First-principles data

* Ge$_2$BiSbTeSe$_4$ in No. 8: DFT (PBEsol) (remark: doubtful: the cell and its end members may not have kept one structure) Ge$_2$BiSbTe$_5$–Ge$_2$BiSbSe$_5$ mixing energy (Cm endmembers as reference) 10.83 meV per atom